Calculated properties

compound	symmetry	case	functional	remark	result
(0 0 1) LaY4P5 surface	Immm, no. 71	d_slab = 10.0 Å	SevenNet-0 (machine-learned potential)	-	surface energy 1.44 J/m²
PdSeO3	-	point defect P_O (3-fold site) in a sheet, site fraction 1/18	HSE06	doubtful: it relaxed to a cell whose proportions differ from the given one's by over 8%	substitution energy 0.78 eV
RuCu5	C2/m, no. 12	neutral point defect C_i, 30 atoms per supercell	HSE06	-	density of states within about 0.4 eV of the Fermi level 0.290 states/eV per atom
Rh4InSe8	I-4m2, no. 119	point defect Te_Se (4-fold site), site fraction 1/16	r2SCAN	-	density of states within about 0.4 eV of the Fermi level 0.467 states/eV per atom
NbFeNi2	I4/mmm, no. 139	point defect Zr_Nb, site fraction 1/9	r2SCAN	-	density of states within about 0.4 eV of the Fermi level 0.633 states/eV per atom; spin polarisation near the Fermi level -40.85 %; net spin moment of the cell 20.25 μB; largest spin moment on one atom 2.547 μB
Fe5Pd	P2/m, no. 10	-	HSE12s	-	density of states within about 0.4 eV of the Fermi level 0.370 states/eV per atom; spin polarisation near the Fermi level -38.37 %; largest spin moment on one atom 3.514 μB
NbCoSi	F-43m, no. 216	-	OFR2	-	mean electron mass 0.23 electron masses
MgCd4O5	I4/m, no. 87	-	vdW-DF-C09	-	calculated band gap 0.00 eV
CaAu2	Imma, no. 74	neutral point defect V_Ca, 24 atoms per supercell	HSE06	-	density of states within about 0.4 eV of the Fermi level 0.262 states/eV per atom
Ga2Al3PAs4	Imm2	neutral Al-on-Ga antisite (next to 4 As), 30-atom cell, from the pure elements	LDA	doubtful: it includes the strain energy of another functional's geometry	defect formation energy -0.35 eV
MgNiAu6	P4/mmm, no. 123	-	LDA	-	density of states within about 0.4 eV of the Fermi level 0.501 states/eV per atom
Mn5Si	P-62m, no. 189	-	r2SCAN	-	volume 10.6 Å³ per atom
Ru4Zn2GaGe	P4/mmm	-	r2SCAN-L	-	density of states within about 0.4 eV of the Fermi level 1.017 states/eV per atom
RhPtGe	F-43m	-	r2SCAN	-	density of states within about 0.2 eV of the Fermi level 0.349 states/eV per atom; mean Fermi velocity 8.408 10⁵ m/s
BiSbTe3	Pmn21	-	r2SCAN+D4	doubtful: it includes the strain energy of another functional's geometry	energy of formation -0.16 eV per atom
(1 0 0) Ni4Zn3Ge surface	I4/mmm, no. 139	d_slab = 7.7 Å	r2SCAN	-	density of states within about 0.2 eV of the Fermi level 0.502 states/eV per atom
SrAg3Ga2	P-1	neutral Ga-on-Sr antisite, 24-atom cell	r2SCAN	-	density of states within about 0.4 eV of the Fermi level 0.409 states/eV per atom
In2GaP2As	I-4m2, no. 119	neutral point defect Li_i, 30 atoms per supercell, pure elements as reference	WC	doubtful: it includes the strain energy of another functional's geometry	defect formation energy -0.01 eV
Rh3Pt7	-	film, in (100) orientation,, ~14 Å slab cut parallel to {110} of the cubic parent structure, with Pd occupying the outermost Pt sites	r2SCAN	-	density of states within about 0.2 eV of the Fermi level 1.809 states/eV per atom
Ca2LaInSe4	P2/m, no. 10	-	r2SCAN0	-	volume 28.5 Å³ per atom
Cd8SeTe7	Fmm2, no. 42	neutral point defect V_Cd (site 1 of 4), 32 atoms per supercell	r2SCAN	-	mean outward shift of the defect site's first shell of neighbours -0.203 Å; largest shift of a host atom 0.250 Å
(0001) Au4In2Sb surface	R-3m, no. 166	d_slab = 13.2 Å	PBEsol	-	calculated band gap 0.00 eV
LaPd2Al4Si	P4/nmm	Cu substituting for Pd (5-fold site), 1 in 8	r2SCAN	-	lattice constant a 5.982 Å; lattice constant c 8.227 Å; mean distance from the doped site to its 5 nearest neighbours 2.499 Å; change in volume per atom -0.565 %
Cu2P	Fm-3m, no. 225	-	r2SCAN	-	volume 13.5 Å³ per atom